{"compound": "orthorhombic GeSc4Te3", "space_group": "Cmmm", "method": "r²SCAN+rVV10", "net moment [μB per atom]": 0.0}
{"compound": "tetragonal BaMn2Nd2O7", "space_group": "I4/mmm", "method": "r²SCAN", "bulk modulus [GPa]": 164}
{"compound": "tetragonal ordered BeTe0.75Se0.25", "space_group": "P-4m2", "method": "HSE06", "calculated least direct gap [eV]": 2.60}
{"compound": "monoclinic Li3O16ScTi5Zn3", "space_group": "P21", "method": "HSE06", "volume [Å³ per atom]": 11}